Computed values

## amorphous InGaZnO4 of low density (5.24 g/cm³), interstitial H (charge 0; as H on metal; nearest metals Zn at 1.7 Å, Zn at 1.8 Å, In at 3.0 Å, Zn at 3.1 Å and Ga at 3.5 Å)
LAK on r2SCAN geometries results
remark: not checked against measurements; a learned potential made the glass; the structure isn't a minimum in HSE06; this form is never the stable one in HSE06
rms width of the whole ESR spectrum from In, Ga and H hyperfine coupling: 14.7 mT
rms width of the whole ESR spectrum from In, Ga and H hyperfine coupling with the dominant nucleus omitted: 7.2 mT
PR_spin (fraction of cell, ≈170 atoms): 0.053

## amorphous InGaZnO_x (In/Ga/Zn molar ratio 3/1/2), O vacancy (charge +1; the missing O was bonded to 3 In; nearest metals In at 2.1 Å, In at 2.3 Å, In at 3.0 Å, Zn at 3.4 Å and Zn at 3.4 Å)
HSE06 on r2SCAN geometries results
remark: not checked against measurements; a learned potential made the glass; it may ionize in a larger cell; this form is never the stable one in HSE06
rms width of the whole ESR spectrum from In, Ga and H hyperfine coupling: 479.5 mT
rms width of the whole ESR spectrum from In, Ga and H hyperfine coupling with the dominant nucleus omitted: 52.5 mT
PR_spin (fraction of cell, ≈170 atoms): 0.031

## amorphous Ga-Zn oxide (Ga:Zn = 1:5), O vacancy holding one H (charge 0; with one electron trapped on metals)
HSE06 on r2SCAN geometries results
remark: not checked against measurements; a learned potential made the glass; such forms are almost never the stable ones; some sites may ionize in a larger cell; some sites aren't minima in HSE06
site-averaged root-mean-square width of the overall ESR hyperfine envelope from In, Ga and H nuclei (11 sites): 37.7 mT
standard deviation σ of the entire electron paramagnetic resonance spectrum due to indium, gallium and hydrogen hyperfine splittings, smallest of 11 sites: 0.8 mT
total In, Ga and H hyperfine broadening of the ESR signal (1σ), highest of 11 sites: 89.1 mT
SD (1σ) of the rms width of the whole EPR hyperfine pattern (In, Ga and H nuclei, 11 sites): 35.0 mT

## a-Ga-Zn-O (cation ratio Ga:Zn = 5:1), O vacancy holding one H (charge 0; as H on metal; the missing O was bonded to 3 Ga; nearest metals Ga at 1.7 Å, Ga at 2.2 Å, Ga at 2.3 Å, Zn at 3.2 Å and Ga at 3.5 Å)
r2SCAN results
remark: not checked against measurements; a learned potential made the glass; this form is never the stable one in HSE06
rms width of the whole ESR spectrum from In, Ga and H hyperfine coupling: 114.4 mT
rms width of the whole ESR spectrum from In, Ga and H hyperfine coupling with the dominant nucleus omitted: 34.7 mT
PR_spin (fraction of cell, ≈170 atoms): 0.037

## amorphous In-Ga-Zn oxide (In:Ga:Zn = 1:1:4), O vacancy (charge +1; the missing O was bonded to 2 In and 2 Zn; nearest metals In at 1.7 Å, Zn at 2.0 Å, Zn at 2.3 Å, Ga at 3.0 Å and In at 3.1 Å)
HSE06 on r2SCAN geometries results
remark: not checked against measurements; a learned potential made the glass; this form is never the stable one in HSE06
rms width of the whole ESR spectrum from In, Ga and H hyperfine coupling: 267.1 mT
rms width of the whole ESR spectrum from In, Ga and H hyperfine coupling with the dominant nucleus omitted: 8.2 mT
PR_spin (fraction of cell, ≈160 atoms): 0.056

## amorphous In-Zn oxide (In:Zn = 1:1), interstitial H (charge 0; as H on metal; nearest metals Zn at 1.7 Å, Zn at 1.8 Å, In at 3.0 Å, In at 3.1 Å and Zn at 3.2 Å)
HSE06 on r2SCAN geometries results
remark: not checked against measurements; a learned potential made the glass; the structure isn't a minimum in HSE06; this form is never the stable one in HSE06
rms width of the whole ESR spectrum from In, Ga and H hyperfine coupling: 16.7 mT
rms width of the whole ESR spectrum from In, Ga and H hyperfine coupling with the dominant nucleus omitted: 8.6 mT
PR_spin (fraction of cell, ≈160 atoms): 0.043

## amorphous In-Zn oxide (In:Zn = 1:3), O vacancy (charge +1; the missing O was bonded to 1 In and 3 Zn; nearest metals Zn at 1.9 Å, Zn at 2.0 Å, Zn at 2.4 Å, In at 2.6 Å and Zn at 3.1 Å)
LAK on r2SCAN geometries results
remark: not checked against measurements; a learned potential made the glass; it may ionize in a larger cell; this form is never the stable one in HSE06
rms width of the whole ESR spectrum from In, Ga and H hyperfine coupling: 17.2 mT
rms width of the whole ESR spectrum from In, Ga and H hyperfine coupling with the dominant nucleus omitted: 14.7 mT
PR_spin (fraction of cell, ≈150 atoms): 0.114

## amorphous InGaZnO_x (In/Ga/Zn molar ratio 5/1/3), O vacancy (charge +1; the missing O was bonded to 2 In and 2 Zn; nearest metals Zn at 1.7 Å, In at 2.1 Å, In at 2.2 Å, Zn at 2.9 Å and Zn at 3.4 Å)
LAK on r2SCAN geometries results
remark: not checked against measurements; a learned potential made the glass; the structure isn't a minimum in HSE06; it may ionize in a larger cell; this form is never the stable one in HSE06
rms width of the whole ESR spectrum from In, Ga and H hyperfine coupling: 142.4 mT
rms width of the whole ESR spectrum from In, Ga and H hyperfine coupling with the dominant nucleus omitted: 21.5 mT
PR_spin (fraction of cell, ≈170 atoms): 0.083

## amorphous InGaZnO_x (In/Ga/Zn molar ratio 1/3/6), O vacancy (charge +1; the missing O was bonded to 1 Ga and 3 Zn; nearest metals Zn at 1.8 Å, Zn at 2.1 Å, Zn at 2.3 Å, Ga at 2.7 Å and Zn at 2.9 Å)
r2SCAN results
remark: not checked against measurements; a learned potential made the glass; this form is never the stable one in HSE06
rms width of the whole ESR spectrum from In, Ga and H hyperfine coupling: 4.3 mT
rms width of the whole ESR spectrum from In, Ga and H hyperfine coupling with the dominant nucleus omitted: 2.2 mT
PR_spin (fraction of cell, ≈150 atoms): 0.049

## amorphous InGaZnO_x (In/Ga/Zn molar ratio 1/3/2), O vacancy (charge +1; the missing O was bonded to 2 In and 2 Zn; nearest metals In at 2.0 Å, Zn at 2.1 Å, Zn at 2.3 Å, In at 2.8 Å and Zn at 3.2 Å)
HSE06 on r2SCAN geometries results
remark: not checked against measurements; a learned potential made the glass; this form is never the stable one in HSE06
rms width of the whole ESR spectrum from In, Ga and H hyperfine coupling: 386.0 mT
rms width of the whole ESR spectrum from In, Ga and H hyperfine coupling with the dominant nucleus omitted: 7.0 mT
PR_spin (fraction of cell, ≈170 atoms): 0.034

## a-In-Zn-O (cation ratio In:Zn = 1:2), O vacancy (charge +1; the missing O was bonded to 1 In and 2 Zn; nearest metals Zn at 1.9 Å, In at 2.0 Å, Zn at 2.9 Å, Zn at 3.3 Å and Zn at 3.4 Å)
r2SCAN results
remark: not checked against measurements; a learned potential made the glass; it may ionize in a larger cell; this form is never the stable one in HSE06
rms width of the whole ESR spectrum from In, Ga and H hyperfine coupling: 254.7 mT
rms width of the whole ESR spectrum from In, Ga and H hyperfine coupling with the dominant nucleus omitted: 9.8 mT
PR_spin (fraction of cell, ≈160 atoms): 0.064

## a-Ga-Zn-O (cation ratio Ga:Zn = 2:1), O vacancy (charge +1; the missing O was bonded to 2 Ga and 1 Zn; nearest metals Ga at 1.9 Å, Zn at 2.0 Å, Ga at 2.2 Å, Ga at 3.2 Å and Ga at 3.5 Å)
HSE06 on r2SCAN geometries results
remark: not checked against measurements; a learned potential made the glass; this form is never the stable one in HSE06
rms width of the whole ESR spectrum from In, Ga and H hyperfine coupling: 112.2 mT
rms width of the whole ESR spectrum from In, Ga and H hyperfine coupling with the dominant nucleus omitted: 2.6 mT
PR_spin (fraction of cell, ≈170 atoms): 0.025

## amorphous InGaZnO_x (In/Ga/Zn molar ratio 1/1/2), O vacancy holding one H (charge 0; as H on metal; the missing O was bonded to 1 In and 3 Zn; nearest metals Zn at 1.7 Å, In at 1.9 Å, Zn at 2.1 Å, Zn at 2.6 Å and Zn at 3.5 Å)
HSE06 on r2SCAN geometries results
remark: not checked against measurements; a learned potential made the glass; it may ionize in a larger cell; this form is never the stable one in HSE06
rms width of the whole ESR spectrum from In, Ga and H hyperfine coupling: 663.7 mT
rms width of the whole ESR spectrum from In, Ga and H hyperfine coupling with the dominant nucleus omitted: 18.1 mT
PR_spin (fraction of cell, ≈160 atoms): 0.029

## amorphous In-Ga-Zn oxide (In:Ga:Zn = 10:1:1), O vacancy holding one H (charge 0; as H on metal; the missing O was bonded to 4 In; nearest metals In at 1.9 Å, In at 2.3 Å, Zn at 2.6 Å, In at 2.8 Å and In at 2.9 Å)
HSE06 on r2SCAN geometries results
remark: not checked against measurements; a learned potential made the glass; it may ionize in a larger cell; this form is never the stable one in HSE06
rms width of the whole ESR spectrum from In, Ga and H hyperfine coupling: 338.5 mT
rms width of the whole ESR spectrum from In, Ga and H hyperfine coupling with the dominant nucleus omitted: 152.0 mT
PR_spin (fraction of cell, ≈180 atoms): 0.044

## amorphous Ga2O3, O vacancy holding one H (charge 0; as H on metal; the missing O was bonded to 3 Ga; nearest metals Ga at 1.4 Å, Ga at 1.8 Å, Ga at 2.6 Å, Ga at 3.4 Å and Ga at 3.5 Å)
LAK on r2SCAN geometries results
remark: not checked against measurements; a learned potential made the glass; this form is never the stable one in HSE06
rms width of the whole ESR spectrum from In, Ga and H hyperfine coupling: 89.2 mT
rms width of the whole ESR spectrum from In, Ga and H hyperfine coupling with the dominant nucleus omitted: 13.1 mT
PR_spin (fraction of cell, ≈180 atoms): 0.033

## a-In-Zn-O (cation ratio In:Zn = 1:5), O vacancy (charge +1; the missing O was bonded to 4 Zn; nearest metals Zn at 1.8 Å, Zn at 1.9 Å, Zn at 2.0 Å, Zn at 2.5 Å and Zn at 3.2 Å)
HSE06 on r2SCAN geometries results
remark: not checked against measurements; a learned potential made the glass; this form is never the stable one in HSE06
rms width of the whole ESR spectrum from In, Ga and H hyperfine coupling: 2.6 mT
rms width of the whole ESR spectrum from In, Ga and H hyperfine coupling with the dominant nucleus omitted: 1.7 mT
PR_spin (fraction of cell, ≈150 atoms): 0.073

## a-Ga-Zn-O (cation ratio Ga:Zn = 1:2), O vacancy (charge +1; the missing O was bonded to 1 Ga and 2 Zn; nearest metals Zn at 1.7 Å, Ga at 1.9 Å, Zn at 2.5 Å, Zn at 3.4 Å and Zn at 3.4 Å)
LAK on r2SCAN geometries results
remark: not checked against measurements; a learned potential made the glass; this form is never the stable one in HSE06
rms width of the whole ESR spectrum from In, Ga and H hyperfine coupling: 19.9 mT
rms width of the whole ESR spectrum from In, Ga and H hyperfine coupling with the dominant nucleus omitted: 0.2 mT
PR_spin (fraction of cell, ≈160 atoms): 0.055

## amorphous In-Ga-Zn oxide (In:Ga:Zn = 2:3:1), O vacancy (charge +1; the missing O was bonded to 2 In and 1 Ga; nearest metals In at 2.3 Å, In at 2.4 Å, Ga at 2.9 Å, In at 3.0 Å and Zn at 3.4 Å)
HSE06 on r2SCAN geometries results
remark: not checked against measurements; a learned potential made the glass; it may ionize in a larger cell; this form is never the stable one in HSE06
rms width of the whole ESR spectrum from In, Ga and H hyperfine coupling: 655.1 mT
rms width of the whole ESR spectrum from In, Ga and H hyperfine coupling with the dominant nucleus omitted: 38.4 mT
PR_spin (fraction of cell, ≈170 atoms): 0.028

## amorphous InGaZnO_x (In/Ga/Zn molar ratio 5/1/6), O vacancy (charge +1; the missing O was bonded to 1 In and 3 Zn; nearest metals In at 1.6 Å, Zn at 2.0 Å, Zn at 2.2 Å, Zn at 2.6 Å and Zn at 3.0 Å)
HSE06 on r2SCAN geometries results
remark: not checked against measurements; a learned potential made the glass; this form is never the stable one in HSE06
rms width of the whole ESR spectrum from In, Ga and H hyperfine coupling: 293.3 mT
rms width of the whole ESR spectrum from In, Ga and H hyperfine coupling with the dominant nucleus omitted: 6.4 mT
PR_spin (fraction of cell, ≈160 atoms): 0.048

## amorphous InGaZnO_x (In/Ga/Zn molar ratio 2/1/2), O vacancy holding one H (charge 0; as H on metal; the missing O was bonded to 2 In and 1 Zn; nearest metals Zn at 1.8 Å, In at 2.1 Å, In at 2.4 Å, Zn at 2.9 Å and Ga at 3.6 Å)
r2SCAN results
remark: not checked against measurements; a learned potential made the glass; this form is never the stable one in HSE06
rms width of the whole ESR spectrum from In, Ga and H hyperfine coupling: 301.9 mT
rms width of the whole ESR spectrum from In, Ga and H hyperfine coupling with the dominant nucleus omitted: 6.7 mT
PR_spin (fraction of cell, ≈160 atoms): 0.042

## amorphous In-Ga oxide (In:Ga = 1:5), O vacancy (charge +1; the missing O was bonded to 3 Ga; nearest metals Ga at 1.8 Å, Ga at 1.8 Å, Ga at 2.0 Å, Ga at 3.3 Å and Ga at 3.5 Å)
r2SCAN results
remark: not checked against measurements; a learned potential made the glass; this form is never the stable one in HSE06
rms width of the whole ESR spectrum from In, Ga and H hyperfine coupling: 88.4 mT
rms width of the whole ESR spectrum from In, Ga and H hyperfine coupling with the dominant nucleus omitted: 12.0 mT
PR_spin (fraction of cell, ≈180 atoms): 0.034

## amorphous InGaZnO_x (In/Ga/Zn molar ratio 4/2/3), O vacancy (charge +1; the missing O was bonded to 1 In, 1 Ga and 1 Zn; nearest metals In at 1.5 Å, Zn at 2.1 Å, Zn at 2.8 Å, Ga at 3.2 Å and Ga at 3.4 Å)
HSE06 on r2SCAN geometries results
remark: not checked against measurements; a learned potential made the glass; this form is never the stable one in HSE06
rms width of the whole ESR spectrum from In, Ga and H hyperfine coupling: 618.8 mT
rms width of the whole ESR spectrum from In, Ga and H hyperfine coupling with the dominant nucleus omitted: 16.0 mT
PR_spin (fraction of cell, ≈170 atoms): 0.030

## amorphous InGaZnO_x (In/Ga/Zn molar ratio 3/1/1), O vacancy (charge +1)
r2SCAN results
remark: not checked against measurements; a learned potential made the glass; such forms are almost never the stable ones; most sites may ionize in a larger cell; some sites aren't minima in HSE06
site-averaged root-mean-square width of the overall ESR hyperfine envelope from In, Ga and H nuclei (19 sites): 240.3 mT
standard deviation σ of the entire electron paramagnetic resonance spectrum due to indium, gallium and hydrogen hyperfine splittings, smallest of 19 sites: 82.6 mT
total In, Ga and H hyperfine broadening of the ESR signal (1σ), highest of 19 sites: 656.6 mT
SD (1σ) of the rms width of the whole EPR hyperfine pattern (In, Ga and H nuclei, 19 sites): 131.1 mT

## a-In-Ga-O (cation ratio In:Ga = 1:2), O vacancy holding one H (charge 0; as H on metal; the missing O was bonded to 2 In and 1 Ga; nearest metals In at 1.8 Å, Ga at 1.9 Å, In at 2.4 Å, Ga at 3.2 Å and Ga at 3.3 Å)
HSE06 on r2SCAN geometries results
remark: not checked against measurements; a learned potential made the glass; it may ionize in a larger cell; this form is never the stable one in HSE06
rms width of the whole ESR spectrum from In, Ga and H hyperfine coupling: 166.4 mT
rms width of the whole ESR spectrum from In, Ga and H hyperfine coupling with the dominant nucleus omitted: 124.1 mT
PR_spin (fraction of cell, ≈180 atoms): 0.039

## a-In-Ga-O (cation ratio In:Ga = 2:1), O vacancy (charge +1; the missing O was bonded to 2 In and 2 Ga; nearest metals Ga at 1.8 Å, Ga at 1.9 Å, In at 2.6 Å, In at 2.9 Å and Ga at 3.4 Å)
LAK on r2SCAN geometries results
remark: not checked against measurements; a learned potential made the glass; this form is never the stable one in HSE06
rms width of the whole ESR spectrum from In, Ga and H hyperfine coupling: 66.5 mT
rms width of the whole ESR spectrum from In, Ga and H hyperfine coupling with the dominant nucleus omitted: 14.5 mT
PR_spin (fraction of cell, ≈180 atoms): 0.042

## a-In-Zn-O (cation ratio In:Zn = 2:1), interstitial H (charge 0; as H on metal; nearest metals Zn at 1.7 Å, Zn at 2.4 Å, In at 2.8 Å, In at 3.1 Å and Zn at 3.2 Å)
HSE06 on r2SCAN geometries results
remark: not checked against measurements; a learned potential made the glass; the structure isn't a minimum in HSE06; this form is never the stable one in HSE06
rms width of the whole ESR spectrum from In, Ga and H hyperfine coupling: 19.5 mT
rms width of the whole ESR spectrum from In, Ga and H hyperfine coupling with the dominant nucleus omitted: 7.0 mT
PR_spin (fraction of cell, ≈170 atoms): 0.029

## amorphous In-Ga-Zn oxide (In:Ga:Zn = 1:2:1), O vacancy (charge +1; the missing O was bonded to 1 In and 2 Ga; nearest metals Ga at 1.7 Å, In at 2.7 Å, Ga at 2.9 Å, Ga at 3.0 Å and Zn at 3.1 Å)
HSE06 on r2SCAN geometries results
remark: not checked against measurements; a learned potential made the glass; this form is never the stable one in HSE06
rms width of the whole ESR spectrum from In, Ga and H hyperfine coupling: 146.9 mT
rms width of the whole ESR spectrum from In, Ga and H hyperfine coupling with the dominant nucleus omitted: 4.8 mT
PR_spin (fraction of cell, ≈170 atoms): 0.018

## a-In-Zn-O (cation ratio In:Zn = 5:1), O vacancy holding one H (charge 0; as H on metal; the missing O was bonded to 3 In and 1 Zn; nearest metals Zn at 2.1 Å, In at 2.1 Å, In at 2.2 Å, In at 2.4 Å and In at 3.4 Å)
HSE06 on r2SCAN geometries results
remark: not checked against measurements; a learned potential made the glass; it may ionize in a larger cell; this form is never the stable one in HSE06
rms width of the whole ESR spectrum from In, Ga and H hyperfine coupling: 454.3 mT
rms width of the whole ESR spectrum from In, Ga and H hyperfine coupling with the dominant nucleus omitted: 12.6 mT
PR_spin (fraction of cell, ≈170 atoms): 0.032

## a-In-Ga-O (cation ratio In:Ga = 1:1), O vacancy (charge +1; the missing O was bonded to 1 In and 2 Ga; nearest metals Ga at 1.8 Å, Ga at 1.9 Å, In at 2.3 Å, In at 3.5 Å and Ga at 3.6 Å)
HSE06 on r2SCAN geometries results
remark: not checked against measurements; a learned potential made the glass; this form is never the stable one in HSE06
rms width of the whole ESR spectrum from In, Ga and H hyperfine coupling: 48.1 mT
rms width of the whole ESR spectrum from In, Ga and H hyperfine coupling with the dominant nucleus omitted: 21.6 mT
PR_spin (fraction of cell, ≈180 atoms): 0.045

## amorphous InGaZnO_x (In/Ga/Zn molar ratio 4/1/1), interstitial H (charge 0; with a neutral H atom or a hole on O)
r2SCAN results
remark: not checked against measurements; a learned potential made the glass; such forms are almost never the stable ones; most sites ionize in HSE06
site-averaged root-mean-square width of the overall ESR hyperfine envelope from In, Ga and H nuclei (5 sites): 27.8 mT
standard deviation σ of the entire electron paramagnetic resonance spectrum due to indium, gallium and hydrogen hyperfine splittings, smallest of 5 sites: 16.7 mT
total In, Ga and H hyperfine broadening of the ESR signal (1σ), highest of 5 sites: 45.2 mT
SD (1σ) of the rms width of the whole EPR hyperfine pattern (In, Ga and H nuclei, 5 sites): 12.8 mT

## amorphous InGaZnO_x (In/Ga/Zn molar ratio 1/4/1), interstitial H (charge 0; as H on metal; nearest metals Zn at 2.0 Å, Ga at 2.1 Å, Ga at 2.6 Å, Ga at 2.9 Å and Ga at 3.2 Å)
LAK on r2SCAN geometries results
remark: not checked against measurements; a learned potential made the glass; this form is never the stable one in HSE06
rms width of the whole ESR spectrum from In, Ga and H hyperfine coupling: 20.8 mT
rms width of the whole ESR spectrum from In, Ga and H hyperfine coupling with the dominant nucleus omitted: 4.2 mT
PR_spin (fraction of cell, ≈170 atoms): 0.025

## a-Ga-Zn-O (cation ratio Ga:Zn = 1:1), O vacancy holding one H (charge 0; as H on metal; the missing O was bonded to 2 Ga and 1 Zn; nearest metals Ga at 1.6 Å, Ga at 1.9 Å, Zn at 2.5 Å, Zn at 3.0 Å and Zn at 3.3 Å)
r2SCAN results
remark: not checked against measurements; a learned potential made the glass; this form is never the stable one in HSE06
rms width of the whole ESR spectrum from In, Ga and H hyperfine coupling: 79.9 mT
rms width of the whole ESR spectrum from In, Ga and H hyperfine coupling with the dominant nucleus omitted: 8.7 mT
PR_spin (fraction of cell, ≈160 atoms): 0.043